Calculations on P_{S} (site 3 of 3) in monoclinic CsAgTeS3 (space group P2_1/c) (1/12 substitution) with MACE-MPA-0 (machine-learned potential) yield an energy of substitution of 1.4 eV.

With r2SCAN+SOC, we obtain for Te_{Se} in rhombohedral Pb2Cd2S3Se (space group R-3m) (1/4 substitution) (remark: doubtful: it includes the strain energy of another functional's geometry) an energy of substitution of 0.7 eV.

Calculations on Bi_{Ge} (next to 3 Hf and 6 Ru) in monoclinic HfRuGe (space group Cc) (1/12 substitution) with r²SCAN yield an energy of substitution of 2.3 eV.

Calculations on As_{N} (next to 2 Sc and 3 Y) in orthorhombic YSc2N3 (space group Cmcm) (1/18 substitution) with GGA-PBEsol yield an energy of substitution of 3.5 eV.

Calculations on Ge_{Au} in monoclinic TiAu4 (space group C2/m) (1/24 substitution) with GGA-PBEsol yield an energy of substitution of 1.1 eV.

Calculations on Si_{P} (site 2 of 2) in monoclinic Cd2Sn2P3Sb (space group C2) (1/12 substitution) with GGA-PBEsol yield an energy of substitution of 1.2 eV.

Calculations on S substituting for Se in Zr5Sb3Se (space group P63/mcm) (1 in 4) with SOGGA yield an energy of substitution of -1.1 eV.

Calculations on Sn_{Sb} (site 1 of 2) in tetragonal Sc8BiSb5 (space group I-4) (1/10 substitution) with GGA-PBEsol yield an energy of substitution of 0.5 eV.

With SOGGA, we obtain for Pd_{Cu} in orthorhombic Pt5Cu2Ga (space group Pbam) (1/8 substitution) (remark: doubtful: it includes the strain energy of another functional's geometry) an energy of substitution of 0.2 eV.

Calculations on Zn_{Mn} (8-fold site) in tetragonal Mn3Al4 (space group I4/mmm) (1/15 substitution) with r2SCAN+rVV10 (remark: doubtful: it includes the strain energy of another functional's geometry) yield an energy of substitution of 0.6 eV.

Calculations on Na substituting for Ca in Ca2RuZn3 (space group R-3m) (1 in 8) with r2SCAN+rVV10+SOC yield an energy of substitution of 0.7 eV.

With GGA-PBEsol, we obtain for In_{Sn} in rhombohedral SnSi3CGe3 (space group R3m) (1/4 substitution) an energy of substitution of 0.0 eV.

Calculations on Nb_{Al} in cubic iron monoaluminide (space group Pm-3m) (1/16 substitution) with SevenNet-l3i5 (machine-learned potential) yield an energy of substitution of 0.2 eV.

With GGA-PBEsol, we obtain for Ge_{Ga} (14-fold site) in rhombohedral MnCo4Ga3 (space group R-3m) (1/12 substitution) an energy of substitution of 0.0 eV.

Calculations on Ag_{Ir} in tetragonal YIrAl4Si2 (space group P4/mmm) (1/4 substitution) with MS-PBEl (remark: doubtful: it includes the strain energy of another functional's geometry) yield an energy of substitution of 3.0 eV.

Calculations on Lu substituting for Y in Y2Pt3CuGa4 (space group C222) (1 in 6) with PET-OMAD-S (machine-learned potential) (remark: doubtful: it relaxed to a cell whose proportions differ from the given one's by over 8%) yield an energy of substitution of 0.4 eV.

With r2SCAN+D3(BJ)-ATM, we obtain for a vanadium substitutional on Hf in triclinic HfAt4 (space group P-1) (1/6 substitution) (remark: doubtful: it includes the strain energy of another functional's geometry) an energy of substitution of 2.5 eV.

Calculations on Sb substituting for Nb in Nb (space group Im-3m) (1 in 54) with GGA-PBEsol (remark: doubtful) yield an energy of substitution of -0.9 eV.

With SevenNet-l3i5 (machine-learned potential), we obtain for Cu_{Mg} in chalcopyrite magnesium germanium phosphide (1/10 substitution) an energy of substitution of 1.1 eV.

Calculations on In substituting for Pb in PbS2 (space group Pa-3) (1 in 16) with GGA-PBEsol yield an energy of substitution of 0.3 eV.

With r²SCAN, we obtain for Nb_{Zr} in tetragonal ZrNiCuSi2 (space group I-4m2) (1/5 substitution) an energy of substitution of 1.4 eV.

With PET-OMAD-S (machine-learned potential), we obtain for Hf_{Zr} in tetragonal ZrAgIn2 (space group P4/mmm) (1/8 substitution) an energy of substitution of 0.5 eV.

With GGA-PBEsol, we obtain for Ti_{Zr} (site 3 of 4) in tetragonal HfZr4C2N3 (space group I4mm) (1/20 substitution) an energy of substitution of 0.3 eV.

Calculations on Ca_{Lu} in fergusonite lutetium niobate (space group C2/c) (1/4 substitution) with r²SCAN yield an energy of substitution of 4.3 eV.